WPbSr2O6 [P21/c] was studied in DFT-r2SCAN, where its formation enthalpy equals -2.55 eV/atom.
Th2Ac2O6Te [Cmcm] was studied in DFT-r2SCAN, where its net magnetization equals 0.00 μB per atom.
ScOCl [Pmmn] was studied in r2SCAN+rVV10, where its volume per atom equals 18.4 Å³ per atom.
Within r2SCAN, of the electrons alone, at long wavelengths, AuCsF2 [P4/mmm] is found to have a refraction index of 1.664 and a birefringence of 0.051.
Within r2SCAN+rVV10, Cd4KSbP2 [R-3m] is found to have a calculated energy band gap of 0.15 eV.
Within r2SCAN+U, NiMgF6 [P312] (temperature: 300) is found to have a fractional four-phonon contribution to the inverse lifetime of heat-carrying phonons at room temperature from Boltzmann transport theory at the r2SCAN level of 8 % and a κ-weighted median phonon MFP (r2SCAN, BTE, 300 K) of 25.4 nm.
Within DFT-r2SCAN, B2 OsZr is found to have a net magnetization of 0.00 μB per atom.
Within r2SCAN+rVV10, NaCs2PS4 [C2] is found to have a volumetric mass density of 2.92 g cm⁻³ and an E_coh of 3.46 eV/atom.
InBi2NaO6 [P3] (temperature: 300) was studied in DFT-r2SCAN, where its max. principal κL (300 K, BTE, r2SCAN) equals 2.20 W/(m K), its lattice contribution to the thermal conductivity at room temperature (directional average, single isotope per element, r2SCAN + BTE) equals 2.08 W/(m K), its fractional four-phonon contribution to the inverse lifetime of heat-carrying phonons at room temperature from Boltzmann transport theory at the r2SCAN level equals 8 % and its κ-weighted median phonon MFP (r2SCAN, BTE, 300 K) equals 41.5 nm.
Within r2SCAN+rVV10, LiCuO2 [C2/m] is found to have a static dielectric constant ε0 of 13.2.
TcYGeSi [Cmcm] was studied in PET-OMAD, quasi-harmonic to first order (on a structure that the potential relaxed and DFT didn't), where its αL (directional avg., 300 K, ML potential) equals 9.8 ppm/K, its MLIP-predicted mode-averaged Gruneisen parameter at room temperature equals 1.54, its αa(300 K) from a machine-learned interatomic potential equals 20.7 ppm/K, its b-axis CTE at room temperature (ML potential) equals 2.0 ppm/K and its thermal expansion coefficient along the c axis at room temperature from a machine-learned potential equals 6.7 ppm/K.
Within DFT-HSE06, PtPbO2 [Imma] is found to have a calculated smallest direct gap of 1.05 eV and a volumetric mass density of 11.72 g cm⁻³.